La3YIn4 (P4/mmm), +4.5% uniaxial strain along [100] by r2SCAN => theoretical band gap Eg 0.00 eV
AuCuIn2Pb4 (P3m1, No. 156), lattice parameters set to AuCuIn2Sn4 values by BLYP => theoretical band gap Eg 0.00 eV